Simulation summary

With r2SCAN with HSE06 band edges, we obtain for an O vacancy defect (Vac_O) in WAcTmO₆ in P312 (remark: further charges may be stable; 4f levels left out) a transition level ε(+2/+1) measured from the VBM of 3.48 eV, a transition level ε(+2/+1) measured down from the CBM of 1.20 eV, a transition level ε(+1/0) measured from the VBM of 3.78 eV and a donor ionization energy (+1/0) of 0.89 eV.
Calculations on substitutional Al adjacent to a C interstitial (Al_Si–Cᵢ) in Si with HSE06 (remark: Al_Si–C_i can rearrange into a lower defect) yield an acceptor ionization energy (0/-1) of 0.80 eV and a transition level ε(0/-1) measured down from the CBM of 0.34 eV.
With HSE06, we obtain for a B-for-C substitution (B_C) in Sc₄C₃ in I4̄3d an acceptor ionization energy (0/-1) of 0.00 eV and a transition level ε(0/-1) measured down from the CBM of 1.01 eV.
With DD-RSH-CAM, we obtain for a Te-for-Sb substitution (Te_Sb) in RuNbSb half-Heusler (remark: further charges may be stable) a transition level ε(+1/0) measured from the VBM of 0.82 eV and a donor ionization energy (+1/0) of 0.00 eV.
Calculations on Ag on Au's site in AgAuO2 in P21/c with HSE06 (remark: further charges may be stable) yield an acceptor ionization energy (0/-1) of 1.32 eV and a transition level ε(0/-1) measured down from the CBM of 0.49 eV.
With DD-RSH-CAM, we obtain for a F-for-O substitution (F_O) in Ba₃P₆O₆N₈ in P3̄ (remark: further charges may be stable) a transition level ε(+1/-1) measured from the VBM of 3.86 eV and a transition level ε(+1/-1) measured down from the CBM of 3.57 eV.
Calculations on an O-for-F substitution (O_F) in ZnBaAsF in P4/nmm with r2SCAN with HSE06 band edges yield an acceptor ionization energy (0/-1) of 0.04 eV and a transition level ε(0/-1) measured down from the CBM of 0.97 eV.
With HSE06, we obtain for the Mg self-interstitial (Mgᵢ) in ZrMgN₂ in R3̄m (remark: further charges may be stable) a transition level ε(+2/+1) measured from the VBM of 2.03 eV, a transition level ε(+2/+1) measured down from the CBM of 0.01 eV, a transition level ε(+1/0) measured from the VBM of 2.04 eV and a donor ionization energy (+1/0) of 0.00 eV.
Calculations on a Mg-for-Cu substitution (Mg_Cu) in TaCu₂AgSe₄ in P4̄2m with HSE06 (remark: further charges may be stable) yield a transition level ε(+1/0) measured from the VBM of 1.71 eV and a donor ionization energy (+1/0) of 0.60 eV.
With r2SCAN, we obtain for a La-for-Hf substitution adjacent to a Zr-for-Hf substitution (La_Hf–Zr_Hf) in HfO₂ in Pca2₁ an acceptor ionization energy (0/-1) of 0.15 eV.
With r2SCAN with HSE06 band edges, we obtain for a C-for-O substitution (C_O) in WLa₂O₆ in Pmn2₁ (site 4b at 0.24 0.8 0.23) a transition level ε(+1/0) measured from the VBM of 2.97 eV, a donor ionization energy (+1/0) of 1.37 eV, a transition level ε(0/-2) measured from the VBM of 3.06 eV and a transition level ε(0/-2) measured down from the CBM of 1.28 eV.
Calculations on a F-for-Te substitution (F_Te) in CdAg₂GeTeSe₃ in Cm with r2SCAN+rVV10 with HSE06 band edges (remark: further charges may be stable) yield a transition level ε(+1/-1) measured from the VBM of 0.61 eV and a transition level ε(+1/-1) measured down from the CBM of 0.08 eV.
With DD-RSH-CAM, we obtain for an In-for-Cd substitution (In_Cd) in CdCu₂GeSe₂S₂ in Fmm2 a transition level ε(+1/0) measured from the VBM of 1.58 eV and a donor ionization energy (+1/0) of 0.01 eV.
With PBE0, we obtain for a Ga-for-Si substitution adjacent to a Na interstitial (Ga_Si–Naᵢ) in α-quartz SiO₂ a transition level ε(+1/0) measured from the VBM of 0.90 eV.
With HSE06, we obtain for a Li-for-Mg substitution (Li_Mg) in ordered Mg₀.₄Zn₀.₆Se₀.₂S₀.₈ in I4̄m2 (remark: further charges may be stable) an acceptor ionization energy (0/-1) of 0.61 eV and a transition level ε(0/-1) measured down from the CBM of 2.92 eV.
Calculations on a Zr-on-Pd antisite (Zr_Pd) in ZrPdBi₂O₆ in C2 with r2SCAN with HSE06 band edges (remark: further charges may be stable) yield a transition level ε(+2/+1) measured from the VBM of 1.76 eV and a transition level ε(+2/+1) measured down from the CBM of 0.85 eV.
With r2SCAN, we obtain for a Si-for-Zr substitution adjacent to the O self-interstitial (Si_Zr–Oᵢ) in monoclinic ZrO₂ a transition level ε(+1/0) measured from the VBM of 0.63 eV and a transition level ε(0/-2) measured from the VBM of 1.53 eV.
Calculations on Pb on Bi's site in Bi2Si3O9 in P63/m with DD-RSH-CAM yield a transition level ε(+1/0) measured from the VBM of 1.45 eV, a donor ionization energy (+1/0) of 5.19 eV, an acceptor ionization energy (0/-1) of 1.95 eV and a transition level ε(0/-1) measured down from the CBM of 4.68 eV.
Calculations on a C vacancy defect (Vac_C) in CH₁₀AlFN₂O₆P₂ in Cmcm with HSE06 yield a transition level ε(+2/0) measured from the VBM of 1.59 eV, a transition level ε(+2/0) measured down from the CBM of 5.75 eV, a transition level ε(0/-2) measured from the VBM of 5.97 eV and a transition level ε(0/-2) measured down from the CBM of 1.37 eV.
Calculations on Nd on Sr's site in Sr3AlAs3 in Cmce (site 16g at 0.18 0.19 0.87) with HSE06 (remark: further charges may be stable; 4f levels left out) yield a transition level ε(+1/0) measured from the VBM of 1.51 eV and a donor ionization energy (+1/0) of 0.08 eV.
With HSE06, we obtain for an As-for-Ge substitution (As_Ge) in antifluorite Mg₂Ge a transition level ε(+1/0) measured from the VBM of 0.51 eV and a donor ionization energy (+1/0) of 0.00 eV.
With HSE06, we obtain for La on Sr's site in SrZnSn(PO4)2 in P-1 (remark: further charges may be stable) a transition level ε(+1/-1) measured from the VBM of 3.45 eV and a transition level ε(+1/-1) measured down from the CBM of 1.07 eV.
With r2SCAN with HSE06 band edges, we obtain for a K vacancy defect (Vac_K) in TaKS₅ in P2₁/c (site 4e at 0.35 0.64 0.93) (remark: further charges may be stable) a transition level ε(+1/-1) measured from the VBM of 0.53 eV and a transition level ε(+1/-1) measured down from the CBM of 1.89 eV.
With r2SCAN with HSE06 band edges, we obtain for a Cu interstitial (Cuᵢ) in PdRb₃H₅ in P4/mbm a transition level ε(+3/+2) measured from the VBM of 0.31 eV, a transition level ε(+3/+2) measured down from the CBM of 3.49 eV, a transition level ε(+2/+1) measured from the VBM of 0.51 eV, a transition level ε(+2/+1) measured down from the CBM of 3.30 eV, a transition level ε(+1/0) measured from the VBM of 2.79 eV and a donor ionization energy (+1/0) of 1.01 eV.